Simulation summary

## surface-hydroxylated m-HfO2(-111) (2.3 OH_t and 2.3 OH_br per nm²), surface Hf atom (bonded to 6 O, and to N of the adsorbate; 1.8 Å below the adsorbate-free surface's top heavy atom; one of 2 alike) beside the adsorbed product of the step O-H* + ZrCp(NMe2)3 → O-Zr(C5H5)(NMe2)2* + HNMe2, coverage 0.76 per nm²
r2SCAN ΔSCF on r2SCAN+rVV10 geometries results
remark: its lab check passed, but had no case like this; the product may have lower forms; less sure for a transition metal in a compound
core-level Hf 4f7/2 binding-energy shift (relative to the substrate's own line): 0.00 eV
initial-state part of the Hf 4f7/2 shift (relative to the substrate's own line): 0.03 eV
final-state (screening) part of the Hf 4f7/2 shift (relative to the substrate's own line): -0.03 eV